We ran r2SCAN+rVV10 shifted to the HSE06 gap on Cs$_{2}$AuBr$_{7}$ (space group I4/mmm) and found that its theoretical onset above band gap is 0.12 eV, its onset of direct absorption at 10 per μm is 2.08 eV, its direct absorption at 589 nm is 11 per μm and its efficiency of an ideal solar cell 0.5 μm thick by direct absorption is 21.2 %. When FeF4 (space group P21/c) is calculated with r2SCAN+U+rVV10, the nearest neighbours (Fe–F) is 1.71 Å. We ran r²SCAN on strontium metasilicate (space group P2$_{1}$2$_{1}$2$_{1}$) and found that its theoretical least direct gap is 5.57 eV. When PbFCl-type lanthanum fluoride sulfide is calculated with r²SCAN, the distance to the next valence band is 0.00 eV.